r2SCAN + one-dimensional multiphonon theory with HSE06 coupling gives the Au_{Si}–Na_{i} complex in Si (elemental silicon) (total magnetic moment 0 μB for q = 0 and 1 μB for q = -1, metastable configuration at q = 0) (remark: the spin is unsure; a lower electronic state was found; the carrier changes its orbital on the way; other routes probably dominate; such values missed their lab check badly, and real capture can be far faster) a direct nonradiative multiphonon electron capture cross section at T = 300 K, initial charge state 0 of 1.1e-16 cm². HISS + one-dimensional multiphonon theory with HSE06 coupling gives the Au_{Si} defect in 3C-carborundum (spin state with total moment 2 μB for defect charge +1 and 3 μB for defect charge 0) (remark: such values missed their lab check badly, and real capture can be far faster) a direct MPE hole capture cross section at 300 K (initial charge 0) of 1.6e-16 cm². HSE06 + one-dimensional multiphonon theory predicts that the Si_{Hf}–Vac_{O} complex in monoclinic hafnium dioxide [P21/c, #14] (O site surrounded by 3 Hf atoms averaging 2.08 Å away, m_tot(q = +1) = 1 μB, m_tot(q = 0) = 0 μB, q = +1 not in its ground-state configuration) (remark: one charge is never the lowest (negative U); near or past the s-wave limit, so it only shows fast capture; depends on where the coupling is taken; such values missed their lab check badly, and real capture can be far faster) has a direct nonradiative multiphonon electron capture cross section at T = 300 K, initial charge state +1 of 1.6e-14 cm², a direct nonradiative multiphonon electron capture cross section at T = 150 K, initial charge state +1 of 1.1e-14 cm², a direct nonradiative multiphonon electron capture cross section at T = 450 K, initial charge state +1 of 2.4e-14 cm², an electron trapping coefficient at 300 K via direct multiphonon emission, trap charge state +1 prior to capture of 1.5e-07 cm³/s and an Ea of the electron capture cross section around 300 K, defect initially in charge state +1 of 0.02 eV. HISS + one-dimensional multiphonon theory with HSE06 coupling predicts that the S_{O} defect in monoclinic gallia (3-fold Ga-coordinated O site, mean distance 1.91 Å, total magnetic moment 1 μB for q = +3 and 0 μB for q = +2) (remark: one charge is never the lowest (negative U); the host also self-traps holes; the repulsion is overstated; such values missed their lab check badly, and real capture can be far faster) has a direct MPE hole capture cross section at 300 K (initial charge +2) of 3.9e-24 cm². r2SCAN + one-dimensional multiphonon theory with HSE06 coupling predicts that the F_{O} defect in theta-aluminium oxide (O site surrounded by 3 Al atoms averaging 1.79 Å away, m_tot(q = +1) = 0 μB, m_tot(q = 0) = 1 μB, q = +1 not in its ground-state configuration) (remark: one charge is never the lowest (negative U); such values missed their lab check badly, and real capture can be far faster) has a direct MPE hole capture cross section at 300 K (initial charge 0) of 4.4e-22 cm². HSE06 + one-dimensional multiphonon theory predicts that the Si_{Ga}–Vac_{In} complex in InGaZnO4 (indium gallium zinc oxide) [P2/m, #10] (cation-ordered structure, In site coordinated by 6 O, average distance 2.19 Å, total magnetic moment 2 μB for q = +2 and 1 μB for q = +1) (remark: the same atoms are lower as another defect; from an extrapolated curve; other routes probably dominate; such values missed their lab check badly, and real capture can be far faster) has a direct nonradiative multiphonon electron capture cross section at T = 300 K, initial charge state +2 of 1e-18 cm², a direct nonradiative multiphonon electron capture cross section at T = 150 K, initial charge state +2 of 1e-19 cm², a direct nonradiative multiphonon electron capture cross section at T = 450 K, initial charge state +2 of 6e-18 cm², an electron trapping coefficient at 300 K via direct multiphonon emission, trap charge state +2 prior to capture of 2.4e-11 cm³/s and an Ea of the electron capture cross section around 300 K, defect initially in charge state +2 of 0.11 eV. HSE06 + one-dimensional multiphonon theory predicts that the Vac_{Ga}–F_{i} complex in GaN (gallium(III) nitride) (spin state with total moment 1 μB for defect charge +1 and 2 μB for defect charge 0) (remark: the spin is unsure; may be a broken-symmetry spin state; the same atoms are lower as another defect; such values missed their lab check badly, and real capture can be far faster) has a direct MPE hole capture cross section at 300 K (initial charge 0) of 2.2e-16 cm², a direct MPE hole capture cross section at 150 K (initial charge 0) of 1.4e-16 cm², a direct MPE hole capture cross section at 450 K (initial charge 0) of 3.1e-16 cm², a hole trapping coefficient at 300 K via direct multiphonon emission, trap charge state 0 prior to capture of 2.2e-09 cm³/s and a thermal activation energy of σp near 300 K, hole capture by the defect in charge state 0 of 0.02 eV.